Computed values

| formula | space group | system | method | result |
|---|---|---|---|---|
| Ag5Pb2O6 | P-31m, no. 162 | C dopant on an O site (C_O), 1 out of 12 | r²SCAN | lattice constant a 5.950 Å; lattice constant c 6.431 Å; mean distance from the doped site to its 4 nearest neighbours 2.167 Å; change in volume per atom -0.679 % |
| Ca3Hg2As3P | Cm, no. 8 | - | r²SCAN | volume 23.6 Å³/atom |
| FeSeS (001) | P2_13, no. 198 | thickness t = 5.5 Å | HSE06 | ionization potential 5.96 eV |
| Ba2SbSnP | P21/m | (010) surface, 9.2 Å film | LDA | ionization potential 3.74 eV |